First-principles data

Compound; Space group; Case; Functional; Computed E_gap [eV]
tetragonal ordered Nb2W0.5Mo2.5 (110); P4/mmm; 4.5 Å slab; r2SCAN+SOC; 0.00